{"formula": "rhombohedral In6SbO12 (21-34) surface", "sg": "R-3, No. 148", "case": "InO3-terminated, with In4SbO6 beneath", "xc": "r2SCAN", "tensile surface stress τ averaged over in-plane directions [N/m]": 1.6}
{"formula": "Ir0.75Pd0.25Ge", "sg": "Pnma, No. 62", "case": "substitutionally disordered alloy", "xc": "r2SCAN", "mixing energy [meV atom⁻¹]": -34.0, "interaction parameter Ω [eV per shared site]": -0.363, "crystallographic density Dx [g/cc]": 12.89, "excess volume relative to Vegard's law [%]": -0.5}
{"formula": "orthorhombic Cs4Mg3H10", "sg": "Cmce, No. 64", "case": "lithium dopant on a magnesium site (Li(Mg)), 4a site (0, 0, 0), in equilibrium with the host's decomposition products", "xc": "r²SCAN with HSE06 band edges", "formation energy (charge +1, Fermi level at VBM) [eV]": -0.79, "formation energy (charge -1, Fermi level at VBM) [eV]": 3.51}
{"formula": "rhombohedral Ca4NiO6 (11-20) surface", "sg": "R-3c, No. 167", "case": "terminated by 2 Ca, with 2 O beneath", "xc": "r²SCAN+U", "energy of occupied surface states above the valence band maximum [eV]": 0.19, "tensile surface stress τ averaged over in-plane directions [N/m]": 0.8}
{"formula": "beta-Ta2N (0001) surface", "case": "N-terminated, with 3 Ta beneath and, on the other side, terminated by 3 Ta, with 2 N beneath", "xc": "r2SCAN", "mean specific surface energy [J m-2]": 3.11, "half the trace of the mean surface stress tensor (tensile positive) [N/m]": 1.6}
{"formula": "tetragonal Rb5LiO2Te", "sg": "P4/mmm, No. 123", "case": "nickel dopant on a lithium site (Ni(Li)), defect formation energy minimized over growth conditions", "xc": "r²SCAN+rVV10 with HSE06 band edges", "remark": "further charges may be stable; Its formation energy is below zero at every Fermi level, so either the crystal takes up this defect in bulk, or a competing phase that would limit it isn't listed", "formation energy (charge +1, Fermi level at VBM) [eV]": -1.83, "formation energy (charge 0, Fermi level at VBM) [eV]": -0.48, "formation energy (charge -1, Fermi level at VBM) [eV]": 2.20}
{"formula": "orthorhombic Y3Rh3Ga8 (100) surface", "sg": "Immm, No. 71", "case": "Y3Rh3Ga8-terminated, with Y3Rh3Ga8 beneath", "xc": "r2SCAN", "work function φ [eV]": 4.21}
{"formula": "tetragonal Mg4RhCu (100) surface", "sg": "I422, No. 97", "case": "terminated by half a layer of RhCu, with 2 Mg beneath", "xc": "r2SCAN", "tensile surface stress τ averaged over in-plane directions [N/m]": 0.8}
{"formula": "monoclinic RbCrV2O7 (210) surface", "sg": "P2/c, No. 13", "case": "terminated by 2 O, with O beneath, from the bulk band edges", "xc": "r²SCAN+U", "electron affinity χ [eV]": 4.93}
{"formula": "orthorhombic Ge4Se3S", "sg": "Pmn2_1, No. 31", "xc": "r2SCAN", "atomic volume [Å^3/atom]": 23.1}
{"formula": "La3BiO7", "sg": "Cmcm", "case": "(110) surface, ending in half a plane of O over 2 O and La and, on the other side, ending in half a plane of O over 3 O", "xc": "r2SCAN", "mean specific surface energy [J m-2]": 0.98, "energy of occupied surface states above the valence band maximum [eV]": 0.29, "energy separation of unfilled surface states below the conduction-band bottom [eV]": 0.95, "half the trace of the mean surface stress tensor (tensile positive) [N/m]": 1.7}
{"formula": "monoclinic CuMg2V2O8 (101) surface", "sg": "P2_1/c, No. 14", "case": "terminated by O (out of CuO2), with MgO, half a layer of O, V, O, CuO (out of CuO2), O, V, MgO and 2 O beneath, from the bulk band edges", "xc": "r2SCAN", "valence band maximum below the vacuum level [eV]": 7.81}
{"formula": "SnGe7Te8", "sg": "R3m", "case": "Ge and Sn on each other's sites, charge: 0", "xc": "r²SCAN+rVV10", "E_f (close antisite pair) [eV]": -0.02}
{"formula": "Ni2Ge0.5Fe0.5O4", "sg": "Fd-3m", "case": "random alloy", "xc": "r²SCAN+U", "mixing energy [meV atom⁻¹]": 2.5, "interaction parameter Ω [eV per shared site]": 0.071, "total spin moment per atom [Bohr magnetons per atom]": 0.14, "crystallographic density Dx [g/cc]": 5.81, "excess volume relative to Vegard's law [%]": 0.1}
{"formula": "monoclinic K3BAs2", "sg": "C2/c, No. 15", "case": "potassium self-interstitial (K(i)), defect formation energy minimized over growth conditions", "xc": "r²SCAN+rVV10 with HSE06 band edges", "E_form (EF at midgap) [eV]": 0.79}
{"formula": "orthorhombic BaMoOF4 (010) surface", "sg": "Pbcm, No. 57", "case": "terminated by 3 F, with Ba beneath, from the bulk band edges", "xc": "r²SCAN+U", "electron affinity χ [eV]": 3.55}
{"formula": "orthorhombic Y2ZnS4 (100) surface", "sg": "Pnma, No. 62", "case": "Y-terminated, with 2 S beneath, from the bulk band edges", "xc": "r2SCAN", "valence band maximum below the vacuum level [eV]": 6.68}
{"formula": "MgTe0.625Se0.375", "sg": "P63mc", "case": "random alloy", "xc": "HSE06", "computed band gap in the presence of spin-orbit coupling [eV]": 2.90, "computed bowing constant of the band gap [eV]": 1.66}
{"formula": "monoclinic Zn4(P2S6)3", "sg": "C2/m, No. 12", "case": "chlorine dopant on a sulfur site (Cl(S)), 8j site at (0.08, 0.35, 0.34), most favorable growth conditions for the defect", "xc": "r²SCAN+rVV10 with HSE06 band edges", "formation energy (charge +1, Fermi level at VBM) [eV]": -0.15, "formation energy (charge 0, Fermi level at VBM) [eV]": 1.34, "formation energy (charge -1, Fermi level at VBM) [eV]": 2.92}
{"formula": "hexagonal TbPdAl (10-10) surface", "sg": "P-62m, No. 189", "case": "Tb-terminated, with Pd beneath", "xc": "r2SCAN", "work function φ [eV]": 2.92}
{"formula": "double perovskite Sr2YTaO6", "case": "antisite yttrium on the strontium sublattice (Y(Sr)), defect formation energy minimized over growth conditions", "xc": "r²SCAN with HSE06 band edges", "remark": "further charges may be stable", "E_form (EF at midgap) [eV]": -0.88}
{"formula": "MgAu2F8", "sg": "P21/c", "case": "(001) surface, ending in F over F and Au, from the bulk band edges", "xc": "r2SCAN", "valence band maximum below the vacuum level [eV]": 9.40}
{"formula": "rhombohedral LiTaO3", "case": "migration of the nickel interstitial, q=+2, unpaired electrons: 2", "xc": "r2SCAN", "remark": "this method missed its lab check", "barrier height for (0 0 1) in-plane migration [eV]": 1.92}
{"formula": "rhombohedral Cu3VTeS3 (0001) surface", "sg": "R3m, No. 160", "case": "terminated by 3 Cu, with 3 S beneath and, on the other side, V-terminated, with Te beneath", "xc": "r2SCAN", "mean specific surface energy [J m-2]": 0.59, "energy separation of unfilled surface states below the conduction-band bottom [eV]": 0.92, "half the trace of the mean surface stress tensor (tensile positive) [N/m]": 0.2}